Calculated properties

GeS, Pb_Ge defect in a sheet, 1 in 16 by GGA-PBE => a-axis length 3.708 Å, unit-cell parameter b 4.426 Å, vertical height h between the lowest and highest atoms 2.900 Å, average of the 3 shortest interatomic distances from the doping site 2.755 Å, areal strain based on area per atom 0.474 %
tetragonal Li₂MnCoAs₂ [P-4m2, No. 115], (001) slab, 18.7 Å film by GGA-PBEsol (remark: doubtful) => N(E) within ~0.2 eV of EF 0.591 states/eV per atom, spin polarisation of the electronic states near the Fermi level -14.01 %, largest local magnetic moment (spin contribution) 2.382 Bohr magnetons